fourfold vacancy beside Ti and Sr in HfO2 at Δμ(O) = −3 eV by VASP (PBEsol, Makov-Payne) => thermal depth of the first trapped electron 1.08 eV, E_rel (first electron) 0.894 eV, effective Hubbard U of the defect 0.573 eV